hexagonal Pt2B [P63/mmc], r2SCAN-relaxed structure by HSE06 + Boltzmann transport with a constant mean free path (remark: the same calculation in r2SCAN missed its lab check; the lattice has imaginary phonons at 295 K in one or more functionals) -> apparent carrier density from the size of the mean Hall coefficient at 295 K 5.51 ×10²² cm⁻³, Hall mobility at 295 K per nm of mean free path 1.28 cm²/(V s)
Ta5Sb4 [I4/m], r2SCAN structure by r2SCAN+SOC + Boltzmann transport with a constant mean free path (remark: the same calculation in r2SCAN missed its lab check) -> apparent carrier density from the size of the mean Hall coefficient at 295 K 1.61 ×10²² cm⁻³, Hall mobility at 295 K per nm of mean free path 1.26 cm²/(V s)
Nb2CP [P63/mmc], r2SCAN structure by HSE06 + Boltzmann transport with a constant mean free path (remark: the same calculation in r2SCAN missed its lab check) -> apparent carrier density from the size of the mean Hall coefficient at 295 K 5.68 ×10²² cm⁻³, Hall mobility at 295 K per nm of mean free path 0.873 cm²/(V s)
GeNb3S6 [P63/mcm], r2SCAN structure by r2SCAN+SOC + Boltzmann transport with a constant mean free path (remark: the same calculation in r2SCAN missed its lab check; so anisotropic that a polycrystal's value can lie far from the mean) -> apparent carrier density from the size of the mean Hall coefficient at 295 K 0.500 ×10²² cm⁻³, Hall mobility at 295 K per nm of mean free path 3.54 cm²/(V s)
FeB-type HfSi, r2SCAN-relaxed structure, b < c < a by r2SCAN+SOC + Boltzmann transport with a constant mean free path (remark: the same calculation in r2SCAN missed its lab check) -> apparent carrier density from the size of the mean Hall coefficient at 295 K 0.357 ×10²² cm⁻³, Hall mobility at 295 K per nm of mean free path 4.34 cm²/(V s)
CaRh2B2 [Fddd], r2SCAN structure, axes a < b < c by LAK + Boltzmann transport with a constant mean free path (remark: the same calculation in r2SCAN missed its lab check) -> apparent carrier density from the size of the mean Hall coefficient at 295 K 0.997 ×10²² cm⁻³, Hall mobility at 295 K per nm of mean free path 1.53 cm²/(V s)
YCu2Si2 [I4/mmm], r2SCAN structure by r2SCAN + Boltzmann transport with a constant mean free path (remark: this method missed its lab check) -> apparent carrier density from the size of the mean Hall coefficient at 295 K 1.90 ×10²² cm⁻³, Hall mobility at 295 K per nm of mean free path 2.05 cm²/(V s)
BaCu2Ga [R-3m], r2SCAN structure by HSE06 + Boltzmann transport with a constant mean free path (remark: the same calculation in r2SCAN missed its lab check; so anisotropic that a polycrystal's value can lie far from the mean) -> apparent carrier density from the size of the mean Hall coefficient at 295 K 2.28 ×10²² cm⁻³, Hall mobility at 295 K per nm of mean free path 1.90 cm²/(V s)
ScRu3C [Pm-3m], r2SCAN structure by r2SCAN+SOC + Boltzmann transport with a constant mean free path (remark: the same calculation in r2SCAN missed its lab check) -> apparent carrier density from the size of the mean Hall coefficient at 295 K 3.02 ×10²² cm⁻³, Hall mobility at 295 K per nm of mean free path 1.58 cm²/(V s)
tetragonal Zr2Cd [I4/mmm], r2SCAN-relaxed structure by HSE06 + Boltzmann transport with a constant mean free path (remark: the same calculation in r2SCAN missed its lab check) -> apparent carrier density from the size of the mean Hall coefficient at 295 K 1.76 ×10²² cm⁻³, Hall mobility at 295 K per nm of mean free path 2.40 cm²/(V s)
hexagonal PbTaS2 [P63/mmc], r2SCAN-relaxed structure by HSE06 + Boltzmann transport with a constant mean free path (remark: the same calculation in r2SCAN missed its lab check; may not be converged; so anisotropic that a polycrystal's value can lie far from the mean) -> apparent carrier density from the size of the mean Hall coefficient at 295 K 0.683 ×10²² cm⁻³, Hall mobility at 295 K per nm of mean free path 4.33 cm²/(V s)
L10 TiGa, r2SCAN-relaxed structure by HSE06 + Boltzmann transport with a constant mean free path (remark: the same calculation in r2SCAN missed its lab check) -> apparent carrier density from the size of the mean Hall coefficient at 295 K 13.9 ×10²² cm⁻³, Hall mobility at 295 K per nm of mean free path 0.443 cm²/(V s)
YNiSn [Pnma], r2SCAN structure, axes b < a < c by LAK + Boltzmann transport with a constant mean free path (remark: the same calculation in r2SCAN missed its lab check; so anisotropic that a polycrystal's value can lie far from the mean) -> apparent carrier density from the size of the mean Hall coefficient at 295 K 2.40 ×10²² cm⁻³, Hall mobility at 295 K per nm of mean free path 1.47 cm²/(V s)
orthorhombic Y3Os [Pnma], r2SCAN-optimized geometry with lattice parameters c < a < b by PBEsol + Boltzmann transport with a constant mean free path (remark: the same calculation in r2SCAN missed its lab check) -> apparent carrier density from the size of the mean Hall coefficient at 295 K 1.17 ×10²² cm⁻³, Hall mobility at 295 K per nm of mean free path 1.68 cm²/(V s)
monoclinic Sc3RhC4 [C2/m], r2SCAN-optimized geometry with lattice parameters c < a < b by HSE06 + Boltzmann transport with a constant mean free path (remark: the same calculation in r2SCAN missed its lab check; so anisotropic that a polycrystal's value can lie far from the mean) -> apparent carrier density from the size of the mean Hall coefficient at 295 K 0.547 ×10²² cm⁻³, Hall mobility at 295 K per nm of mean free path 2.61 cm²/(V s)
orthorhombic PtBi2, structure optimized with r2SCAN, axes chosen so that c > b > a by r2SCAN + Boltzmann transport with a constant mean free path (remark: this method missed its lab check; without dispersion, so weakly bound layers or chains may lie too far apart; the bands' parts of the mean Hall coefficient nearly cancel, so unequal scattering could change even its sign) -> apparent carrier density from the size of the mean Hall coefficient at 295 K 0.846 ×10²² cm⁻³, Hall mobility at 295 K per nm of mean free path 1.82 cm²/(V s)